Calculated properties

- monoclinic Si₂H₈N₂ (space group P2₁/c, monoclinic): MS-PBEl average electron effective mass 0.70 m_0
- tetragonal TiNi₄Pt₅ (space group P4/mmm, tetragonal): EAM (force field) Voigt–Reuss–Hill shear modulus 51.57 GPa, modulus of elasticity (Hill average) 142.5 GPa, elastic stiffness coefficient c11 295.2 GPa, elastic stiffness coefficient c12 149.6 GPa, elastic stiffness coefficient c13 184.9 GPa, elastic stiffness coefficient c33 204.7 GPa
- tetragonal K₂ZrCl₄Br₂ (space group I4/m, tetragonal): DFT (PBEsol) mean atomic volume 29 Å3/atom
- WMn4Al (space group F-43m): HSE06 hybrid DFT (remark: doubtful) Voigt–Reuss–Hill shear modulus 59.32 GPa, modulus of elasticity (Hill average) 146.5 GPa, elastic stiffness coefficient c11 165.8 GPa, elastic stiffness coefficient c12 55.00 GPa, elastic stiffness coefficient c44 62.09 GPa, largest local magnetic moment (spin contribution) 3.979 μB
- tetragonal Yb₂PdAuSb₂ (space group P4̄m2, tetragonal): DFT (PBEsol) mean atomic volume 24 Å3/atom
- orthorhombic Sc₅BiSe₄ (space group Immm, orthorhombic): PET-OMat-S (machine-learned potential) E_form -1.4 eV atom⁻¹
- orthorhombic Nb₁₁W (space group Cmmm, orthorhombic): HSE06 hybrid DFT calculated band gap 0.0 eV
- trigonal Cd₂Zn₂SeTe₃ (space group P3m1, trigonal): MACE-MPA-0 (machine-learned potential) (remark: without LO-TO splitting) highest Γ-point phonon frequency 181 cm-1
- tetragonal MnWB (space group P4/mbm, tetragonal): MACE-MPA-0 (machine-learned potential) lowest optical phonon frequency at Γ (imaginary shown as negative) 82.50 cm-1
- ScZr4TiPb4 (space group P4/m): DFT (PBEsol) E_form -0.2 eV atom⁻¹
- trigonal ordered Hf₀.₇₅Ti₀.₂₅P (space group P3m1, trigonal): DFT (PBEsol) E_form -1.3 eV atom⁻¹
- tetragonal BaSrCa₄P₂Bi₂ (space group P4mm, tetragonal), 100% unlike-species pairs, P4mm ordering: r2SCAN meta-GGA total-energy difference E − E(ordered I4mm) 3.695 meV per atom